Simulation summary

## the reaction Hf(NH3)Cl2* → Hf(HCl)(NH2)Cl* on Hf/N-terminated HfN(100)
RPBE//rev-vdW-DF2 results
remark: only an estimate, as no saddle converged
activation barrier relative to the adsorbed reactant: 1.63 eV

## low-density a-InGaZnO4 (ρ = 4.75 g/cm³), metal atom (of those within 4 Å) whose 1s level changes most at an O vacancy (charge +2)
HSE06 ΔSCF on r2SCAN geometries results
remark: not checked against measurements; a learned potential made the glass; without the cell's charged background, about 0.2 eV higher per unit of positive charge; some sites aren't minima in HSE06; some sites include a lasting rearrangement of the glass
In 3d XPS binding-energy shift from the element's average in the defect-free film (mean over 13 In-occupied sites): 0.72 eV
minimum In 3d core-level shift (CLS) across 13 In sites, referenced to the mean In binding energy in the defect-free film: 0.09 eV
In 3d binding energy minus its mean over In atoms in the defect-free film, highest of 13 sites where the atom in question is In: 1.17 eV
average In 3d binding energy shift of the 4 In atoms coordinated by 5 O, with respect to the In average in the defect-free film: 0.69 eV

## reaction Rh(acac)(cod)* → Rh(CH3C(O)CHC(CH2)O)(cod)* + H* on Rh(111) precovered with 10.2 Si per nm², 1.57 nm² cell, acac: acetylacetonate, cod: 1,5-cyclooctadiene
harmonic transition-state theory on r2SCAN+rVV10//rev-vdW-DF2 results
remark: the same calculation in rev-vdW-DF2 missed its lab check on clean surfaces' barriers; a bond is so stretched that an adsorbate may be little more than its pieces; an adsorbed state may be short-lived; the slab's lower magnetic state isn't used; may be too fast, as any rise to the separated fragments isn't counted
200 °C forward rate constant, log10(k/s⁻¹): 1.0
300 °C forward rate constant, log10(k/s⁻¹): 3.1
400 °C forward rate constant, log10(k/s⁻¹): 4.6

## bare Mo(110), F atom (bonded to 3 Mo of the surface; one of 4 alike) of reacted SF4 (split into S (on Mo) and 4 × F (on Mo)), coverage 0.89 per nm²
RPBE ΔSCF on r2SCAN+rVV10 geometries results
remark: not checked against measurements; other products may be lower
ΔEB(F 1s) + Φ(adsorbate-free surface), relative to the average over 4 F bonded to S in gaseous SF4: -4.62 eV